| Crystal | Space group | System | Functional | Result |
|---|---|---|---|---|
| YInGa2N4 | I-4 | - | PET-OMat-S (machine-learned potential) | Voigt–Reuss–Hill shear modulus 52.13 GPa; Young's modulus (Voigt–Reuss–Hill average) 138.4 GPa; C11 189.4 GPa; C12 111.0 GPa; C13 112.6 GPa; C33 157.2 GPa |
| 3C-SiC | F-43m | -0.5% biaxial strain in the (111) plane | PBEsol | lowest optical phonon frequency at Γ (imaginary shown as negative) 793.0 cm^-1 |